Calculated properties

Calculations on HgNpSnI6 (P312) with r²SCAN+rVV10 yield an in-plane electron effective mass m*_ab of 9.5 m₀ and an electron effective mass along c of 22 m₀.